Calculated properties

MnPt6Sn in P4/mmm | DFT-r2SCAN | principal EFG component Vzz at the Mn site: 0.02 ×10²¹ V/m² | principal EFG component Vzz at the Sn site: 1.40 ×10²¹ V/m² | ηQ(Sn): 0.00
TlMnPuCl₆ in P-31c, No. 163 | r2SCAN+U | principal EFG component Vzz at the Cl site: -5.31 ×10²¹ V/m² | ηQ(Cl): 0.38 | magnitude of e²qQ/h at the Cl site: 10.5 MHz | Cl NQR frequency ν_NQR (highest line): 5.37 MHz